Computed values

* TlInZrCl₆ [P3̄1c]: r²SCAN+rVV10 electrons per atom (filled shells, Tl 6s) 2.0, band centre from the valence band top (filled shells, Tl 6s) -3.48 eV, electrons per atom (filled shells, Tl 6p) 0.7, electrons per atom (filled shells, In 5s) 1.9, band centre from the valence band top (filled shells, In 5s) -1.61 eV, electrons per atom (filled shells, In 5p) 0.7
* BaCuZn₄ [C2/m]: DFT-r2SCAN electrons per atom (filled shells, Ba 5p) 6.0, band centre from the Fermi level (filled shells, Ba 5p) -13.69 eV, electrons per atom (filled shells, Cu 3d) 9.8, band centre from the Fermi level (filled shells, Cu 3d) -3.15 eV, electrons per atom (filled shells, Zn 3d) 10, band centre from the Fermi level (filled shells, Zn 3d) -7.46 eV
* Zr3CP [Cmcm]: DFT-r2SCAN electrons per atom (filled shells, Zr 4d) 3.0, band centre from the Fermi level (filled shells, Zr 4d) -2.32 eV, electrons per atom (filled shells, C 2p) 3.3, band centre from the Fermi level (filled shells, C 2p) -3.05 eV, electrons per atom (filled shells, P 3p) 3.8, band centre from the Fermi level (filled shells, P 3p) -3.85 eV
* IrCu₄Zn₅ [P4/mmm]: DFT-r2SCAN electrons per atom (filled shells, Ir 5d) 8.5, band centre from the Fermi level (filled shells, Ir 5d) -2.63 eV, electrons per atom (filled shells, Cu 3d) 9.8, band centre from the Fermi level (filled shells, Cu 3d) -3.42 eV, electrons per atom (filled shells, Zn 3d) 10, band centre from the Fermi level (filled shells, Zn 3d) -7.64 eV
* LiBiI₄ [P2/m]: r²SCAN+rVV10 electrons per atom (filled shells, Bi 6s) 2.0, band centre from the valence band top (filled shells, Bi 6s) -10.24 eV, electrons per atom (filled shells, Bi 6p) 2.3, electrons per atom (filled shells, I 5p) 5.3, band centre from the valence band top (filled shells, I 5p) -1.47 eV
* YBiO₂Se [P2₁/m]: DFT-r2SCAN electrons per atom (filled shells, Y 4d) 1.3, band centre from the valence band top (filled shells, Y 4d) -3.29 eV, electrons per atom (filled shells, Bi 6s) 1.8, band centre from the valence band top (filled shells, Bi 6s) -9.14 eV, electrons per atom (filled shells, Bi 6p) 1.5, band centre from the valence band top (filled shells, Bi 6p) -4.18 eV
* BaLa2In2Se7 [Pbam]: r²SCAN+rVV10 electrons per atom (filled shells, Ba 5p) 6.0, band centre from the valence band top (filled shells, Ba 5p) -12.90 eV, electrons per atom (filled shells, La 5d) 1.7, electrons per atom (filled shells, La 4f) 0.2, band centre from the valence band top (filled shells, La 4f) -1.45 eV, electrons per atom (filled shells, In 5s) 1.0
* Sr₂Ag(AsO₄)₂ [C2/m]: DFT-r2SCAN electrons per atom (filled shells, Ag 4d) 9.4, band centre from the valence band top (filled shells, Ag 4d) -3.31 eV, electrons per atom (filled shells, As 4s) 0.5, band centre from the valence band top (filled shells, As 4s) -8.73 eV, electrons per atom (filled shells, As 4p) 1.2, band centre from the valence band top (filled shells, As 4p) -5.12 eV
* Y₂RuGeSi [C2/m]: DFT-r2SCAN electrons per atom (filled shells, Y 4d) 2.1, band centre from the Fermi level (filled shells, Y 4d) -2.32 eV, electrons per atom (filled shells, Ru 4d) 7.5, band centre from the Fermi level (filled shells, Ru 4d) -2.46 eV, electrons per atom (filled shells, Ge 4s) 1.3, band centre from the Fermi level (filled shells, Ge 4s) -8.73 eV
* Hf₄GaAsN₂ [P6̄m2]: DFT-r2SCAN electrons per atom (filled shells, As 4s) 1.4, band centre from the Fermi level (filled shells, As 4s) -11.91 eV, electrons per atom (filled shells, As 4p) 3.7, band centre from the Fermi level (filled shells, As 4p) -3.75 eV, electrons per atom (filled shells, N 2p) 4.0, band centre from the Fermi level (filled shells, N 2p) -5.86 eV
* Bi₁₁Co₂O₂₀ [P1]: r²SCAN+U electrons per atom (filled shells, Bi 6s) 1.7, band centre from the valence band top (filled shells, Bi 6s) -8.29 eV, electrons per atom (filled shells, Bi 6p) 1.4, band centre from the valence band top (filled shells, Bi 6p) -3.49 eV, electrons per atom (filled shells, Co 3d) 6.8, band centre from the valence band top (filled shells, Co 3d) -4.84 eV
* Ba₃Nb₆Si₄O₂₆ [P6̄2m]: DFT-r2SCAN electrons per atom (filled shells, O 2p) 5.0, band centre from the valence band top (filled shells, O 2p) -2.31 eV